Calculated properties

CuGaOSe (P3m1, trigonal) | r2SCAN meta-GGA | energy of formation: -0.68 eV/atom